clean, distorted cubic TaN(100) surface, surface Ta atom (bonded to 5 N, and to O and N of the adsorbate; 0.2 Å below the adsorbate-free surface's top heavy atom) beside intact adsorbed N2O, coverage = 0.65/nm2 | r2SCAN+rVV10 (remark: the thin slab distorts; the surface is metastable, as it has a lower form; at best metastable, as a reacted form is lower) | shortest Ta–N bond length 2.21 Å | longest Ta-N bond distance 2.42 Å | interatomic distance of the Ta-O bond (substrate to adsorbate) 1.97 Å | interatomic distance of the Ta-N bond (substrate to adsorbate) 2.05 Å